DFT results

Formula; Symmetry; Functional; Remark; Highest zone-center phonon [cm-1]
LaPdBi2; P4/nmm; N12; without LO-TO splitting; 135